First-principles data

4H-silicon carbide, strontium substitutional on silicon (SrSi), 4H polytype, quasi-cubic (k) Si site, charge -2 | HSE06 (partly with r2SCAN force constants) + T-matrix (remark: not checked against measurements; the defect's scattering is probably a little low; a weak resonance can come from the cell's size; from a small supercell, whose images affect the defect strongly) | ν_res for phonon scattering 3.2 THz
zinc-blende Ge0.5Si0.5 (F-43m, cubic), ruthenium substitutional on silicon (RuSi), ordered model, neutral | HSE06 (partly with r2SCAN force constants) + T-matrix (remark: not checked against measurements; from a small supercell, whose images affect the defect strongly; the real, disordered material conducts heat much less well) | ν_res for phonon scattering 2.2 THz
zinc-blende boron arsenide, hafnium substitutional on boron (HfB), charge +1, Hf relaxed off the site | HSE06 (partly with r2SCAN force constants) + T-matrix (remark: not checked against measurements; from a small supercell, whose images affect the defect strongly) | ν_res for phonon scattering 2.3 THz
zinc-blende indium(III) arsenide (F-43m, cubic), copper at an interstitial site (Cu_{i}), charge +1 | PBEsol (partly with r2SCAN force constants) + T-matrix (remark: not checked against measurements; the defect's scattering is probably a little low; a weak resonance can come from the cell's size; the host's gap nearly or wholly closes in this functional) | ν_res for phonon scattering 2.4 THz
zinc-blende boron nitride, arsenic substitutional on nitrogen (AsN), neutral | PBEsol (partly with r2SCAN force constants) + T-matrix (remark: not checked against measurements) | ν_res for phonon scattering 8.1 THz
cubic gallium(III) arsenide, phosphorus at an interstitial site (P_{i}), charge +1 | HSE06 (partly with r2SCAN force constants) + T-matrix (remark: not checked against measurements; the defect's scattering is probably a little low; a weak resonance can come from the cell's size; from a small supercell, whose images affect the defect strongly) | ν_res for phonon scattering 1.3 THz
diamond cubic silicon, rhodium at a substitutional site (RhSi), charge +1 | PBEsol (partly with r2SCAN force constants) + T-matrix (remark: not checked against measurements; from a small supercell, whose images affect the defect strongly) | ν_res for phonon scattering 2.3 THz
α-Al2O3 (R-3c), P on O's site, charge +5, P relaxed off the site, like an interstitial beside a vacancy | PBEsol (partly with r2SCAN force constants) + T-matrix (remark: not checked against measurements; the defect's scattering is probably a little low; a weak resonance can come from the cell's size) | ν_res for phonon scattering 3.3 THz
beta-silicon nitride, yttrium substitutional on silicon (YSi), charge -1 | r2SCAN + T-matrix (remark: not checked against measurements; the defect's scattering is probably a little low; a weak resonance can come from the cell's size; this method makes the pure crystal's conductivity far too high) | ν_res for phonon scattering 2.7 THz
zinc-blende InP (F-43m), interstitial B, charge +1 | r2SCAN + T-matrix (remark: not checked against measurements; the defect's scattering is probably a little low; a weak resonance can come from the cell's size) | ν_res for phonon scattering 1.4 THz
diamond (carbon), cadmium at a substitutional site (CdC), charge -2 | PBEsol (partly with r2SCAN force constants) + T-matrix (remark: not checked against measurements; from a small supercell, whose images affect the defect strongly) | ν_res for phonon scattering 5.8 THz
zinc-blende aluminum arsenide (F-43m, cubic), antimony substitutional on arsenic (SbAs), neutral | HSE06 (partly with r2SCAN force constants) + T-matrix (remark: not checked against measurements) | ν_res for phonon scattering 2.3 THz
tetragonal rutile stannic oxide, molybdenum substitutional on tin (MoSn), charge +2 | PBEsol (partly with r2SCAN force constants) + T-matrix (remark: not checked against measurements; the defect's scattering is probably a little low; a weak resonance can come from the cell's size; the change in the bonds probably reaches beyond the atoms calculated) | ν_res for phonon scattering 1.9 THz
argutite (germania), sulfur substitutional on oxygen (SO), neutral | HSE06 (partly with r2SCAN force constants) + T-matrix (remark: not checked against measurements) | ν_res for phonon scattering 3.1 THz
zinc-blende boron phosphide (F-43m, cubic), lanthanum substitutional on boron (LaB), neutral, La relaxed off the site | PBEsol (partly with r2SCAN force constants) + T-matrix (remark: not checked against measurements; from a small supercell, whose images affect the defect strongly; the force constants are rough) | ν_res for phonon scattering 1.5 THz
hexagonal gallium(III) nitride, arsenic substitutional on nitrogen (AsN), neutral | r2SCAN + T-matrix (remark: not checked against measurements) | ν_res for phonon scattering 3.4 THz
wurtzite zinc(II) oxide (P63mc, hexagonal), selenium substitutional on oxygen (SeO), neutral | PBEsol (partly with r2SCAN force constants) + T-matrix (remark: not checked against measurements) | ν_res for phonon scattering 1.9 THz
zinc-blende gallium(III) phosphide (F-43m, cubic), tin substitutional on phosphorus (SnP), charge -1 | PBEsol (partly with r2SCAN force constants) + T-matrix (remark: not checked against measurements; the defect's scattering is probably a little low; a weak resonance can come from the cell's size) | ν_res for phonon scattering 1.9 THz
zinc-blende aluminium phosphide, tantalum substitutional on aluminum (TaAl), neutral, 2 unpaired electrons | r2SCAN + T-matrix (remark: not checked against measurements; leaves out scattering by the defect's spin or reorientation) | ν_res for phonon scattering 2.1 THz
MgO (Fm-3m), Ag on Mg's site, charge -1 | r2SCAN + T-matrix (remark: not checked against measurements; the defect's scattering is probably a little low; a weak resonance can come from the cell's size) | ν_res for phonon scattering 3.2 THz